DFT results

We ran r2SCAN on a Bi substitutional on As (BiAs) in ordered AlSb0.125As0.875 (F-43m) (atomically ordered alloy, substitution at the 4b Wyckoff site, 4 neighbouring Al atoms, average site–Al distance 2.48 Å) and found that its Bader charge of the Bi atom in charge state 0 is -1.78 e.

We ran r2SCAN on a Bi substitutional on Zn (BiZn) in ordered Mg0.25Zn0.75Se (P-43m) (chemically ordered alloy) and found that its Bader charge of the Bi atom in charge state +1 is 1.12 e.